Simulation summary

revPBE run on hcp silver(10-10), film 9.9 angstroms in thickness finished: work function = 4.08 eV [measured: Ag (Fm-3m): work function = 4.52 eV]
PBE run on B1 zinc oxide(110), film 9.2 angstroms in thickness finished: work function = 5.23 eV [measured: ZnO (wurtzite, P63mc): work function = 4.5 eV (nominal, varies with doping and surface)]